Calculated properties

With HSE06 hybrid DFT, we obtain for Ga on Mg's site next to a vacancy of Mg in MgO [Fm-3m] (charge +1, spin 1, about C2v symmetry, nucleus: Mg with 6 O at 2.04 to 2.15 Å, 2.15 Å from the atom with the most spin, mean of 4 alike) a ²⁵Mg NQCC of 3.53 MHz, an electric field gradient asymmetry parameter of 0.48, a Voronoi spin population of the atom of -0.005 electrons, a PAW-sphere s spin population of the atom of -0.001 electrons, a site-projected net spin of p character (PAW sphere) of -0.001 electrons and a d-orbital spin population in the atom's PAW sphere of -0.001 electrons.